crystal, symmetry, method, result
cubic perovskite BaNbO₃, -, r2SCAN meta-GGA, product of λ and the phonons' mean square energy in r2SCAN 474 meV²; logarithmic mean energy of the phonons that couple in r2SCAN 38.1 meV
Ca₂Rh₂H₅, P4/mmm, r2SCAN meta-GGA, product of λ and the phonons' mean square energy in r2SCAN 1807 meV²; logarithmic mean energy of the phonons that couple in r2SCAN 53.3 meV; thermodynamic critical field at 0 K 0 mT
MgAl2B6, P6/mmm, r2SCAN meta-GGA, product of λ and the phonons' mean square energy in r2SCAN 1209 meV²; logarithmic mean energy of the phonons that couple 53.5 meV